{"formula": "polar orthorhombic (Pca21) HfO2 with Er on 6.25% of the cation sites and compensating vacancies on 1.56% of the O sites", "case": "(001) film at -2% biaxial strain, one quasi-random Hf30Er2O63 cell, uniform polarization reversal with the polar and spacer layers swapping roles", "xc": "DFT (PBEsol)", "remark": "not checked against measurements", "switching barrier [meV per formula unit]": 64.2, "energy of the reversed state relative to the start, with the dopants left in place [meV per formula unit]": 21.4, "spontaneous polarization (half the charge switched along c) [μC/cm²]": 55.1}